First-principles data

r2SCAN+rVV10 gives Hg2SIBr (C2/m) a mean Bader basin volume V_Bader of Hg of 25.2 Å3, a mean Bader basin volume V_Bader of S of 26.4 Å3, a mean Bader basin volume V_Bader of I of 43.4 Å3 and a mean Bader basin volume V_Bader of Br of 34.9 Å3.